formula & space group & case & theory & remark & result \\
\hline
tetragonal IrSr5Ba4 & I4/mmm & neutral Ir self-interstitial (Ir_i), 30-atom cell & GGA-PBEsol & - & density of states within about 0.4 eV of the Fermi level 1.078 states/eV per atom \\
trigonal Bi5Au3Sb & P31m & neutral B interstitial (B_i), 27-atom cell & GGA-PBEsol & - & density of states within about 0.4 eV of the Fermi level 0.473 states/eV per atom \\
tetragonal Ga2Ti6C & P4/mmm & neutral C self-interstitial (C_i), 36-atom cell & LDA & - & density of states within about 0.4 eV of the Fermi level 0.909 states/eV per atom \\
monoclinic Sn5Se7 & C2/m & Bi on the Sn site (BiSn) (site 3 of 3), 6.67% Bi & HSE & - & density of states within about 0.4 eV of the Fermi level 0.210 states/eV per atom \\
monoclinic NiPtSb4 & P2/m & neutral Ni monovacancy (VNi), 24-atom cell & BLYP & - & density of states within about 0.4 eV of the Fermi level 0.435 states/eV per atom \\
cubic In2Ni & Fm-3m & - & HSE & doubtful & density of states within about 0.4 eV of the Fermi level 0.318 states/eV per atom \\
cubic ZrHf3CN3 & Pm-3m & neutral O interstitial (O_i), 32-atom cell & MS2 & - & density of states within about 0.4 eV of the Fermi level 0.231 states/eV per atom \\
trigonal Pt2TaS3Se3 & P3m1 & neutral Ta monovacancy (VTa), 36-atom cell & v2-sregTM & - & density of states within about 0.4 eV of the Fermi level 0.257 states/eV per atom \\
PdCo2NiGe2 & P3m1 & - & HSE & - & density of states within about 0.4 eV of the Fermi level 0.239 states/eV per atom; spin polarisation near the Fermi level -15.51 %; largest spin moment on one atom 1.849 μB \\
monoclinic Al4Ga2N5As & Cm & O on the N site (ON) (site 2 of 5), 1 in 10 & HSEsol & - & density of states within about 0.4 eV of the Fermi level 0.085 states/eV per atom \\
tetragonal Ru4GeSi3 & P4/mmm & Ga on the Ge site (GaGe), 1 in 4 & r²SCAN & - & density of states within about 0.4 eV of the Fermi level 0.161 states/eV per atom \\
monoclinic SnCdCu2STe3 & Cm & I on the Te site (ITe) (site 2 of 2), 1 in 12 & GGA-PBEsol & - & density of states within about 0.4 eV of the Fermi level 0.178 states/eV per atom \\